DFT results

## ThK2F6 in P-62m
r2SCAN results
shear modulus: 22.0 GPa
Young's modulus: 57.5 GPa
Poisson ratio: 0.31
density: 4.95 g/cm³
hydrostatic bulk modulus: 49.0 GPa
universal anisotropy index: 0.87
experiment: density = 4910 kg/m³ (hexagonal)

## CoB2O4 in C2/c
r2SCAN+U results
bulk modulus: 195 GPa

## Pt2IrFe3 in P4/mmm
r2SCAN results
net moment: 0.00 μB/atom

## RhFeTi2 in P4/mmm
r2SCAN results
site moments (Ti): -0.40 μB
site moments (Fe): 1.72 μB
site moments (Rh): 0.13 μB